Computed values

According to transition-state theory on rev-vdW-DF2//r2SCAN+rVV10, the reaction C6H6N* + H* → aniline at a full inhibitor layer of aniline (bound by aniline + OH* → C6H6N* + H2O; 4.5 per nm²) on amorphous Al2O3 with 7.2 OH per nm² (1.11 nm² cell) (remark: r2SCAN+rVV10 missed its lab check on layers' densities and losses; one patch of a glass that a learned potential made; the slab has a lower form) has an Arrhenius E_a,fwd at 250 °C of 0.09 eV, a base-10 logarithm of the forward rate constant in s⁻¹ at 250 °C of 11.8, a lg(k_rev/s⁻¹), T = 250 °C of 7.7, an E_a for desorption of the gaseous product (Arrhenius, 250 °C) of 1.39 eV and a log10 of the desorption rate constant of the gaseous product in s⁻¹ at 250 °C of 5.4.
According to transition-state theory on rev-vdW-DF2//r2SCAN+rVV10, the reaction C2H5* → C2H4 + H* at a full inhibitor layer of iodoethane (bound by EtI → C2H5* + I*; 1.7 per nm²) on a-HfO2 (6.7 OH/nm²) (1.19 nm² supercell) (remark: r2SCAN+rVV10 missed its lab check on layers' densities and losses; one patch of a glass that a learned potential made) has an Arrhenius E_a,fwd at 250 °C of 1.83 eV, a base-10 logarithm of the forward rate constant in s⁻¹ at 250 °C of -4.6, a lg(k_rev/s⁻¹), T = 250 °C of 3.3, an E_a for desorption of the gaseous product (Arrhenius, 250 °C) of 0.33 eV and a log10 of the desorption rate constant of the gaseous product in s⁻¹ at 250 °C of 11.9.